Calculated properties

With r2SCAN + Landauer transport, we obtain for the (41-53) twin-plane boundary in WC-type WC (remark: this method missed its lab check on pure metals' clean boundaries) a specific resistance of 6.10 fΩ m², a mean electron reflection probability of 62.6 % and a Landauer conductance per area of 0.1026 ×10¹⁵ S/m².